| formula | theory | remark | hopping barrier on the upper terrace [eV] | hopping barrier along the step's foot [eV] | barrier for descending the step by a hop, from its upper edge [eV] | Ehrlich-Schwoebel barrier by a hop (descent saddle less terrace saddle) [eV] | barrier for descending the step by exchange, from its upper edge [eV] | Ehrlich-Schwoebel barrier by exchange (descent saddle less terrace saddle) [eV] |
|---|---|---|---|---|---|---|---|---|
| single Co atom adsorbed at the B step edge (triangular microfacet) of Zr(0001) | r2SCAN+rVV10 | this method missed its lab check on barriers; functionals disagree on its spin; the slab's magnetism may be an artefact | 0.133 | 0.134 | 1.198 | 0.944 | 0.080 | -0.174 |